Computed values

[r²SCAN+rVV10] Sr24RhSi7O8 (Pm): calculated density = 4.16 g/cc, cohesive energy = 4.21 eV atom⁻¹, electronic density of states at the Fermi level N(E_F) = 0.109 per eV per atom
[hybrid DFT (HSE06)] hexagonal diamond Si: computed E_g^dir = 1.70 eV; vs experiment: Si (phase not stated): smallest direct gap 3.45 eV (5 K, at Γ point)
[r²SCAN+rVV10] Pd4Pt4Bi intermetallic (I4/mmm): net magnetization = 0.00 Bohr magnetons per atom
[r²SCAN+rVV10] CsSc10Te12 (P2/m): compression modulus = 38 GPa
[DFT (r2SCAN)] Zr6Pb2C5 (P-3m1): mean atomic volume = 16.2 Å³ per atom
[DFT (r2SCAN)] CaB2C2 (P4/mbm), (101) surface: surface energy γ = 1.47 J/m²
[HSEsol] gold indium selenide (AuInSe2) (I-42m): computed E_g = 2.45 eV
[DFT (r2SCAN)] copper nickel sulfide (CuNi2S3) (R3m): net magnetization = 0.00 Bohr magnetons per atom
[r²SCAN+U] copper manganese tantalum oxide (Cu3Mn2Ta2O12) (Pn-3): compression modulus = 233 GPa
[DFT (r2SCAN)] Pt2In3 intermetallic (P3m1): formation energy from the elements = -0.57 eV atom⁻¹
[r²SCAN+U+rVV10] Ca5Ni2O9 (P321): calculated density = 4.14 g/cc, ΔE vs. competing phases = 23 meV/atom
[r²SCAN+rVV10] Cs12Mg11OsCl36 (P-31m): formation energy from the elements = -2.24 eV atom⁻¹
[r²SCAN+rVV10] W(N3)6 (P-3), (10-10) face: surface energy γ = 0.11 J/m²
[r²SCAN+rVV10] Zr2HSe (P4/nmm), face: (0 0 1): area-weighted mean surface energy from the Wulff construction = 0.75 J/m², surface area fraction of the dominant form on the equilibrium crystal shape = 65 %, ECS flatness = 3.64, elongation of the Wulff shape = 1, equilibrium morphology sphericity = 0.69, formation energy of a 5 nm nanoparticle = -0.845 eV atom⁻¹
[r²SCANh] strontium zinc sulfide (SrZn13S14) (P3): computed E_g = 3.35 eV
[DFT (r2SCAN)] RuIr2Ga4Sn intermetallic (P-4n2): calculated density = 11.42 g/cc, ΔE vs. competing phases = 64 meV/atom, cohesive energy = 4.78 eV atom⁻¹, electronic density of states at the Fermi level N(E_F) = 0.06 per eV per atom
[DFT-PBEsol] lanthanum carbide (LaC6) (P6_3/mmc): calculated density = 4.58 g/cc, ΔE vs. competing phases = -26 meV/atom, electronic density of states at the Fermi level N(E_F) = 0.22 per eV per atom
[DFT-PBEsol] gold rhenium nitride (AuReN2) (P6_3/mmc): formation energy from the elements = -0.09 eV atom⁻¹
[DFT (r2SCAN)] BiSiAsO5 (Cc): mean atomic volume = 14.0 Å³ per atom
[DFT (r2SCAN)] cesium zinc chloride (Cs3ZnCl5) (I4/mcm), (112) face: surface energy γ = 0.19 J/m²
[DFT (r2SCAN)] magnesium titanium oxide (MgTi2O3) (R-3m), (01-15) face: surface energy γ = 1.48 J/m²
[DFT (r2SCAN)] lithium strontium boride (Li2SrB14) (P4/mbm): mean atomic volume = 9.1 Å³ per atom
[DFT (r2SCAN)] Sr2HgGa intermetallic (Fm-3m): calculated density = 6.10 g/cc, cohesive energy = 2.22 eV atom⁻¹, electronic density of states at the Fermi level N(E_F) = 0.74 per eV per atom
[DFT (r2SCAN)] Na2CaMn2V2SiO12 (I41/acd): compression modulus = 113 GPa